r2SCAN meta-GGA predicts that La3Co4Ge2Si2 (I4/mmm) has a density ρ of 6.80 g/cm3, an E$_{hull}$ (compound itself excluded from the hull) of 59 meV/atom, a cohesive energy per atom of 4.93 eV/atom and a density of states at the Fermi level of 0.53 per eV per atom.
r²SCAN+rVV10 predicts that Cd2P3Cl (C2/c) has a density ρ of 4.40 g/cm3, an E$_{hull}$ (compound itself excluded from the hull) of -8 meV/atom and a cohesive energy per atom of 2.93 eV/atom.
r²SCANh predicts that Nd$_4$CdS$_5$F$_4$ (P4/nmm) has a density ρ of 5.99 g/cm3.
r2SCAN meta-GGA gives D022 VNi3 (I4/mmm) a density ρ of 8.68 g/cm3, an E$_{hull}$ (compound itself excluded from the hull) of -48 meV/atom, a cohesive energy per atom of 4.88 eV/atom and a density of states at the Fermi level of 0.55 per eV per atom.